DFT results

LDA on rescaled PBEsol geometries run on cubic platinum [No. 225], kink in the {100}-microfaceted close-packed step (A step) on the (111) surface, calculated on vicinal (9 7 13) with 9.3 Å wide terraces and a kink–kink distance of 6.9 Å, no reconstruction (remark: the same calculation in r2SCAN+rVV10 missed its lab check) finished: kink formation energy Ek = 221 meV, average distance between independent, thermally generated kinks as estimated at 25 °C = 740 nm, average distance between independent, thermally generated kinks as estimated at 200 °C = 31 nm, average distance between independent, thermally generated kinks as estimated at 400 °C = 6.5 nm